DFT results

non-crystalline In–Ga–Zn oxide with [In]:[Ga]:[Zn] = 1:3:6, O atom (bonded to 1 Ga and 3 Zn at 1.92 to 2.09 Å), defect-free, quenched sample 2 by HSE06 on r2SCAN geometries (remark: such values missed their lab check; a learned potential made the glass) => oxygen-17 quadrupolar coupling C_Q -1.74 MHz
non-crystalline In–Ga–Zn oxide with [In]:[Ga]:[Zn] = 5:1:3, O atom (bonded to 2 In, 1 Ga and 1 Zn; 3.13 Å from the defect) at interstitial H (charge +1; as a hydroxyl; nearest metals In at 2.6 Å, Zn at 2.6 Å, In at 2.6 Å, In at 2.6 Å and In at 2.7 Å) by HSE06 on r2SCAN geometries (remark: such values missed their lab check; a learned potential made the glass) => oxygen-17 quadrupolar coupling C_Q -2.67 MHz
amorphous InGaZnO4 cooled from the melt at 3 K/ps, O atom (neighbours Zn at 1.96 Å (which has 4 O), In at 2.04 Å (6 O), In at 2.09 Å (6 O); 2.54 Å from the defect) at interstitial H (charge -1; as H on metal; nearest metals Ga at 1.7 Å, Zn at 1.8 Å, Ga at 2.5 Å, In at 2.9 Å and In at 3.2 Å) by LAK on r2SCAN geometries (remark: such values missed their lab check; a learned potential made the glass; usually not the lowest form at this charge) => oxygen-17 quadrupolar coupling C_Q 4.02 MHz, quadrupolar asymmetry 0.33
non-crystalline In–Ga–Zn oxide with [In]:[Ga]:[Zn] = 5:1:6, O atom (bonded to 1 In and 2 Zn; 2.72 Å from the defect) at interstitial H (charge -1; as H on metal; nearest metals Zn at 1.7 Å, Zn at 1.7 Å, Ga at 2.8 Å, Zn at 3.0 Å and In at 3.1 Å) by DFT (r2SCAN) (remark: such values missed their lab check; a learned potential made the glass; usually not the lowest form at this charge) => oxygen-17 quadrupolar coupling C_Q 3.73 MHz, quadrupolar asymmetry 0.56
amorphous In-Zn oxide (In:Zn = 1:1), O atom (bonded to 3 In; 2.49 Å from the defect) at interstitial H (charge +1; as a hydroxyl; nearest metals Zn at 2.5 Å, Zn at 2.5 Å, In at 2.8 Å, In at 2.9 Å and In at 3.1 Å) by LAK on r2SCAN geometries (remark: such values missed their lab check; a learned potential made the glass) => oxygen-17 quadrupolar coupling C_Q 4.67 MHz
amorphous In-Zn oxide (In:Zn = 2:1), O atom (bonded to 4 In at 2.12 to 2.22 Å), defect-free, quenched sample 1 by r2SCAN with semicore states (remark: such values missed their lab check; a learned potential made the glass) => oxygen-17 quadrupolar coupling C_Q -2.49 MHz
amorphous In-Ga-Zn oxide (In:Ga:Zn = 3:1:1), O atom (bonded to 1 In, 1 Ga and 2 Zn; 3.28 Å from the defect) at an O vacancy (charge 0; the missing O was bonded to 3 In; nearest metals In at 1.7 Å, In at 2.0 Å, In at 2.6 Å, Zn at 3.3 Å and In at 3.6 Å) by DFT (r2SCAN) (remark: such values missed their lab check; a learned potential made the glass) => oxygen-17 quadrupolar coupling C_Q -2.91 MHz, quadrupolar asymmetry 0.27
non-crystalline In–Ga–Zn oxide with [In]:[Ga]:[Zn] = 2:1:1, O atom (bonded to 1 In, 1 Ga and 1 Zn at 1.82 to 2.14 Å), defect-free, quenched sample 5 by LAK on r2SCAN geometries (remark: such values missed their lab check; a learned potential made the glass) => oxygen-17 quadrupolar coupling C_Q 4.05 MHz
non-crystalline In–Ga–Zn oxide with [In]:[Ga]:[Zn] = 4:2:3, O atom (bonded to 2 In and 1 Zn; 3.19 Å from the defect) at an O vacancy holding one H (charge -1; as H on metal; the missing O was bonded to 1 In, 1 Ga and 2 Zn; nearest metals Ga at 1.7 Å, Zn at 2.1 Å, In at 2.5 Å, Zn at 2.9 Å and Zn at 3.5 Å) by LAK on r2SCAN geometries (remark: such values missed their lab check; a learned potential made the glass; it may ionize in a larger cell; metals trap two of the electrons, and in HSE06 such forms are almost never as stable as charge +1) => oxygen-17 quadrupolar coupling C_Q 4.01 MHz
amorphous In-Ga-O with In:Ga = 2:1, O atom (bonded to 2 In and 1 Ga; 3.44 Å from the defect) at interstitial H (charge +1; as a hydroxyl; nearest metals Ga at 2.4 Å, In at 2.4 Å, Ga at 2.6 Å, Ga at 2.6 Å and In at 2.8 Å) by HSE06 on r2SCAN geometries (remark: such values missed their lab check; a learned potential made the glass; includes a lasting rearrangement of the glass) => oxygen-17 quadrupolar coupling C_Q 4.06 MHz
non-crystalline In–Ga–Zn oxide with [In]:[Ga]:[Zn] = 1:1:2, O atom (bonded to 2 In and 1 Zn; 3.23 Å from the defect) at an O vacancy holding one H (charge +1; as H on metal; the missing O was bonded to 1 In and 2 Zn; nearest metals Zn at 1.8 Å, Zn at 1.9 Å, In at 2.8 Å, Zn at 2.8 Å and Zn at 3.3 Å) by HSE06 on r2SCAN geometries (remark: such values missed their lab check; a learned potential made the glass) => oxygen-17 quadrupolar coupling C_Q 4.90 MHz
amorphous In-Ga-Zn oxide (In:Ga:Zn = 3:1:2), O atom (of a hydroxyl; neighbours In at 2.17 Å (which has 5 O), In at 2.29 Å (5 O), In at 2.38 Å (5 O); H at 0.972 Å; 0.97 Å from the defect) at an O vacancy holding two H (charge +2; as one H on metal and a hydroxyl; the missing O was bonded to 4 In; nearest metals In at 2.0 Å, In at 2.2 Å, In at 2.3 Å, In at 2.5 Å and Ga at 3.5 Å) by DFT (r2SCAN) (remark: such values missed their lab check; a learned potential made the glass; includes a lasting rearrangement of the glass) => oxygen-17 quadrupolar coupling C_Q -5.99 MHz, quadrupolar asymmetry 0.36
non-crystalline In–Ga–Zn oxide with [In]:[Ga]:[Zn] = 10:1:1, O atom (bonded to 2 In and 1 Zn; 3.32 Å from the defect) at an O vacancy (charge +2; the missing O was bonded to 2 In and 1 Ga; nearest metals In at 2.0 Å, In at 2.2 Å, Ga at 2.3 Å, In at 3.6 Å and Zn at 3.8 Å) by LAK on r2SCAN geometries (remark: such values missed their lab check; a learned potential made the glass; includes a lasting rearrangement of the glass) => oxygen-17 quadrupolar coupling C_Q 4.83 MHz
amorphous Ga2O3, O atom (bonded to 3 Ga; 3.38 Å from the defect) at interstitial H (charge +1; as a hydroxyl; nearest metals Ga at 2.3 Å, Ga at 2.3 Å, Ga at 2.8 Å, Ga at 2.8 Å and Ga at 3.2 Å) by DFT (r2SCAN) (remark: such values missed their lab check; a learned potential made the glass) => oxygen-17 quadrupolar coupling C_Q 5.96 MHz, quadrupolar asymmetry 0.17
non-crystalline In–Ga–Zn oxide with [In]:[Ga]:[Zn] = 2:2:1, O atom (bonded to 3 In at 2.02 to 2.32 Å), defect-free, quenched sample 3 by r2SCAN with semicore states (remark: such values missed their lab check; a learned potential made the glass) => oxygen-17 quadrupolar coupling C_Q 4.48 MHz
non-crystalline In–Ga–Zn oxide with [In]:[Ga]:[Zn] = 3:2:1, O atom (bonded to 2 In, 1 Ga and 1 Zn at 1.88 to 2.27 Å), defect-free, quenched sample 2 by r2SCAN with semicore states (remark: such values missed their lab check; a learned potential made the glass) => oxygen-17 quadrupolar coupling C_Q 4.60 MHz
amorphous In-Zn oxide (In:Zn = 1:3), O atom (bonded to 1 In and 3 Zn; 2.70 Å from the defect) at interstitial H (charge -1; as a hydroxyl; nearest metals Zn at 2.0 Å, Zn at 2.2 Å, Zn at 2.6 Å, In at 2.6 Å and Zn at 2.7 Å) by HSE06 on r2SCAN geometries (remark: such values missed their lab check; a learned potential made the glass; it may ionize in a larger cell; metals trap two of the electrons, and in HSE06 such forms are almost never as stable as charge +1) => oxygen-17 quadrupolar coupling C_Q 1.67 MHz
amorphous In-Zn oxide (In:Zn = 1:2), O atom (bonded to 2 In and 2 Zn; 2.71 Å from the defect) at interstitial H (charge -1; as a hydroxyl; nearest metals In at 2.6 Å, Zn at 2.7 Å, In at 2.8 Å, Zn at 2.8 Å and Zn at 2.9 Å) by DFT (r2SCAN) (remark: such values missed their lab check; a learned potential made the glass; metals trap two of the electrons, and in HSE06 such forms are almost never as stable as charge +1; includes a lasting rearrangement of the glass) => oxygen-17 quadrupolar coupling C_Q 1.62 MHz, quadrupolar asymmetry 0.26
amorphous In-Ga-Zn oxide (In:Ga:Zn = 1:4:1), O atom (bonded to 3 Ga; 2.77 Å from the defect) at an O vacancy holding one H (charge +1; as H on metal; the missing O was bonded to 1 In and 2 Ga; nearest metals Ga at 1.9 Å, In at 2.5 Å, Ga at 2.9 Å, Ga at 2.9 Å and Ga at 3.3 Å) by DFT (r2SCAN) (remark: such values missed their lab check; a learned potential made the glass) => oxygen-17 quadrupolar coupling C_Q 5.47 MHz, quadrupolar asymmetry 0.79
amorphous Ga-Zn oxide (Ga:Zn = 1:2), O atom (bonded to 1 Ga and 2 Zn; 2.86 Å from the defect) at an O vacancy holding one H (charge +1; as H on metal; the missing O was bonded to 4 Zn; nearest metals Zn at 1.8 Å, Zn at 2.0 Å, Zn at 2.5 Å, Zn at 3.0 Å and Ga at 3.0 Å) by HSE06 on r2SCAN geometries (remark: such values missed their lab check; a learned potential made the glass) => oxygen-17 quadrupolar coupling C_Q 5.47 MHz
non-crystalline In–Ga–Zn oxide with [In]:[Ga]:[Zn] = 1:3:2, O atom (bonded to 2 Ga and 1 Zn; 3.71 Å from the defect) at interstitial H (charge +1; as a hydroxyl; nearest metals Ga at 2.4 Å, In at 2.7 Å, In at 2.7 Å, Ga at 3.0 Å and Zn at 3.3 Å) by DFT (r2SCAN) (remark: such values missed their lab check; a learned potential made the glass) => oxygen-17 quadrupolar coupling C_Q 5.50 MHz, quadrupolar asymmetry 0.44
amorphous In2O3, O atom (bonded to 4 In at 2.14 to 2.27 Å), defect-free, quenched sample 2 by DFT (r2SCAN) (remark: such values missed their lab check; a learned potential made the glass) => oxygen-17 quadrupolar coupling C_Q -2.21 MHz, quadrupolar asymmetry 0.63
amorphous In-Ga-Zn oxide (In:Ga:Zn = 2:1:2), O atom (bonded to 2 In, 1 Ga and 1 Zn; 3.31 Å from the defect) at an O vacancy holding one H (charge +1; as H on metal; the missing O was bonded to 2 In and 2 Zn; nearest metals In at 2.1 Å, In at 2.3 Å, Zn at 2.5 Å, Zn at 3.1 Å and In at 3.7 Å) by LAK on r2SCAN geometries (remark: such values missed their lab check; a learned potential made the glass) => oxygen-17 quadrupolar coupling C_Q -1.40 MHz